First-principles data

Ga4CaBaO8 [Imm2]
functional: r2SCAN
calculated minimum direct band gap: 3.79 eV

BaRuI6 [P-1]
functional: r2SCAN
calculated minimum direct band gap: 0.47 eV

Fe6Mn4O15 [C2/c]
functional: HSE06
calculated minimum direct band gap: 2.43 eV
volumetric mass density: 5.24 g/cm3
energy above the convex hull of competing phases: 30 meV atom⁻¹

AuBiO2 [C2/m]
functional: HSE06
calculated minimum direct band gap: 0.75 eV

Bi4Te5 [P-3m1]
functional: HSE06+D3
calculated minimum direct band gap: 0.08 eV
volumetric mass density: 8.38 g/cm3

MnMgGeTe3 [Pmn21]
functional: HSE06
calculated minimum direct band gap: 1.09 eV
calculated band-gap energy (incl. SOC): 0.53 eV

WHfO5 [P-1]
functional: HSE06+D3
calculated minimum direct band gap: 5.11 eV
volumetric mass density: 8.28 g/cm3

wurtzite beryllia [P63mc]
functional: HSE06
calculated minimum direct band gap: 9.57 eV
measured: band gap 10.4 eV

ErYO6Se [P-1]
functional: r²SCAN+rVV10
remark: 4f levels left out
calculated minimum direct band gap: 4.21 eV

Ba3Sb2O8 [R-3m]
functional: HSE06
calculated minimum direct band gap: 4.72 eV
volumetric mass density: 5.68 g/cm3
energy above the convex hull of competing phases: 62 meV atom⁻¹

rock-salt lanthanum mononitride [Fm-3m]
functional: r2SCAN
calculated minimum direct band gap: 0.20 eV

Fe3Ti2O8 [Cmc21]
functional: r²SCAN+U
calculated minimum direct band gap: 1.13 eV

InAlO2H2F4 [Imma]
functional: HSE06
calculated minimum direct band gap: 5.74 eV
volumetric mass density: 2.88 g/cm3
energy above the convex hull of competing phases: 27 meV atom⁻¹

SrTeSe2 [Aea2]
functional: HSE06
calculated minimum direct band gap: 0.91 eV

InScZnSe4 [Imma]
functional: r²SCAN+rVV10
calculated minimum direct band gap: 1.00 eV

InAuTe2 [P42/mbc]
functional: HSE06
calculated minimum direct band gap: 0.26 eV

PbTiO4 [Pc]
functional: r²SCAN+rVV10
calculated minimum direct band gap: 1.66 eV

Fe9O15H4Br [P1]
functional: r²SCAN+U+rVV10
calculated minimum direct band gap: 2.01 eV

Mn4BiCsTe3 [Amm2]
functional: HSE06
calculated minimum direct band gap: 2.00 eV
calculated band-gap energy (incl. SOC): 1.88 eV
volumetric mass density: 4.56 g/cm3
energy above the convex hull of competing phases: -16 meV atom⁻¹

ZnK2Sb2Te5 [Pnma]
functional: HSEsol
calculated minimum direct band gap: 1.26 eV
volumetric mass density: 5.03 g/cm3
energy above the convex hull of competing phases: -6 meV atom⁻¹

B8 barium monoxide
functional: HSE06
calculated minimum direct band gap: 3.84 eV
measured: BaO (NaCl type, Fm-3m): smallest direct gap 3.98 eV (single crystal, 2 K, direct gap at X point)

TeSe5 [C2]
functional: HSE06
calculated minimum direct band gap: 1.49 eV

Y2Ba2S5 [Cmcm]
functional: r2SCAN
calculated minimum direct band gap: 2.04 eV

Na2UO4 [Fd-3m]
functional: r²SCANh
calculated minimum direct band gap: 2.39 eV
calculated band-gap energy (incl. SOC): 2.14 eV
volumetric mass density: 5.50 g/cm3
energy above the convex hull of competing phases: 401 meV atom⁻¹
measured: Na2UO4 (phase not stated): density 5.51 g/cm³